DFT results

gaseous Fe(C2Me2)(CO)4, name: (2-butyne)tetracarbonyliron by ωB97M-V//ωB97X-D3(BJ) => weight of Fe-centered 3d orbitals in the fragmented anion's excess-electron orbital 51 %, weight of C-centered 2p orbitals in the fragmented anion's excess-electron orbital 26 %, weight of O-centered 2p orbitals in the fragmented anion's excess-electron orbital 17 %, r_rms of the excess-electron orbital (fragmented anion) 1.6 Å